Crystal	Space group	Case	Functional	Remark	Result
MgZn2O3	P3m1	-1% biaxial strain in the (0001) plane	rigid-ion Morse (force field)	-	E(ε) − E(0) 1.284 meV per atom; ⟨σ_∥⟩ (tension positive) -1.785 GPa
ordered In2S2.5Se0.5	C2	+0.5% uniaxial strain parallel to [100]	PET-OMAD-S (machine-learned potential)	-	E(ε) − E(0) 0.126 meV per atom; uniaxial stress (tension positive) 0.353 GPa
Ge3 Si2 Sn1	I-4m2	(001) plane strained biaxially by +3%, remaining dimensions unchanged	DFT (PBE)	-	E(ε) − E(0) 18.18 meV per atom; ⟨σ_∥⟩ (tension positive) 3.714 GPa
In4S3Se3	R32	-3.6% biaxial strain in the (10-10) plane, other dimensions held	DFT (PBE)	-	E(ε) − E(0) 29.57 meV per atom; ⟨σ_∥⟩ (tension positive) -5.743 GPa
Al2 Cd1 Hf1 O6	P-3m1	biaxially strained by -1.5% in the (0001) plane	DFT (PBE)	-	E(ε) − E(0) 3.628 meV per atom; ⟨σ_∥⟩ (tension positive) -3.181 GPa
ZrSnSi2O8	Immm	-1.5% biaxial strain in the (001) plane	rigid-ion Morse (force field)	-	E(ε) − E(0) 11.09 meV per atom; ⟨σ_∥⟩ (tension positive) -11.86 GPa
rutile HfO2	P42/mnm	+3.6% biaxial strain in the (001) plane, other dimensions held	DFT-LDA	-	E(ε) − E(0) 45.00 meV per atom; ⟨σ_∥⟩ (tension positive) 15.32 GPa
Ba2 Ge1	Pnma	[100] axis strained by +2%, remaining dimensions unchanged	SevenNet-l3i5+D3(BJ) (machine-learned potential)	-	E(ε) − E(0) 1.635 meV per atom; uniaxial stress (tension positive) 0.666 GPa
K2As2SnS6	P-3	-0.75% uniaxial strain along [11-20]	DFT (PBE)	-	E(ε) − E(0) 0.251 meV per atom; uniaxial stress (tension positive) -0.400 GPa
Co3 Ta1	R-3m	biaxially strained by -1.2% in the (0001) plane	PET-OMAD-S (machine-learned potential)	-	E(ε) − E(0) 5.406 meV per atom; ⟨σ_∥⟩ (tension positive) -6.517 GPa
Cl6 Lu1 Y1	-	freestanding sheet, +3% equibiaxial in-plane strain	PET-OMat-S (machine-learned potential)	-	E(ε) − E(0) 7.582 meV per atom; average in-plane stress σ_2D (+ tensile, − compressive) 0.766 N/m
Pt1 Se2	-	freestanding sheet, +2% equibiaxial in-plane strain	SevenNet-0 (machine-learned potential)	-	E(ε) − E(0) 3.248 meV per atom; average in-plane stress σ_2D (+ tensile, − compressive) 0.647 N/m
ordered Sn0.25Ge0.75Te	Cm	biaxially strained by -1% in the (001) plane	DFT (PBEsol)	doubtful: this method may have relaxed the cell to another structure than the given one	E(ε) − E(0) 1.085 meV per atom; ⟨σ_∥⟩ (tension positive) -0.468 GPa
Co1 La2 O4	I4/mmm	biaxially strained by -1.2% in the (001) plane	SevenNet-l3i5 (machine-learned potential)	-	E(ε) − E(0) 2.056 meV per atom; ⟨σ_∥⟩ (tension positive) -1.970 GPa
ordered Sc0.8In0.2N	Immm	-1.2% uniaxial strain parallel to [001]	PET-MAD-S 1.6 (machine-learned potential)	-	E(ε) − E(0) 1.812 meV per atom; uniaxial stress (tension positive) -4.293 GPa
As3 B1 In2	P3m1	biaxially strained by +3% in the (0001) plane	PET-OMAD-S (machine-learned potential)	-	E(ε) − E(0) 13.87 meV per atom; ⟨σ_∥⟩ (tension positive) 3.060 GPa
Mo2PtAg	Pmm2	-3.6% uniaxial strain along [010]	PET-OMat-S (machine-learned potential)	-	E(ε) − E(0) 20.09 meV per atom; uniaxial stress (tension positive) -11.38 GPa
ordered PbS0.8Se0.2	C2/m	biaxially strained by +3% in the (001) plane	DFT (PBE)	-	E(ε) − E(0) 14.18 meV per atom; ⟨σ_∥⟩ (tension positive) 2.713 GPa
Ba2TiPbO6	Fm-3m	-3.6% biaxial strain in the (001) plane	PET-OMat-S (machine-learned potential)	-	E(ε) − E(0) 33.76 meV per atom; ⟨σ_∥⟩ (tension positive) -11.05 GPa
SrCaRu2O6	Amm2	-3% uniaxial strain along [010], other dimensions held	MACE-MPA-0 (machine-learned potential)	-	E(ε) − E(0) 9.489 meV per atom; uniaxial stress (tension positive) -8.325 GPa
Al2 N1 P1	R3m	biaxially strained by -1.5% in the (0001) plane	optB86b-vdW	-	E(ε) − E(0) 4.855 meV per atom; ⟨σ_∥⟩ (tension positive) -3.250 GPa
CuAu-ordered In0.5Ga0.5P	P-4m2	biaxially strained by +2% in the (001) plane	GFN1-xTB (tight binding)	-	E(ε) − E(0) 5.444 meV per atom; ⟨σ_∥⟩ (tension positive) 1.780 GPa
FeSi-type RuSi	-	[111] axis strained by +3%, remaining dimensions unchanged	DFT (PBEsol)	-	E(ε) − E(0) 13.52 meV per atom; uniaxial stress (tension positive) 11.35 GPa
Ge1 Li2 S3	Cc	+1.12% shear deformation between [001] and [010]	DFT-LDA	doubtful: it includes the strain energy of another functional's geometry	E(ε) − E(0) 0.114 meV per atom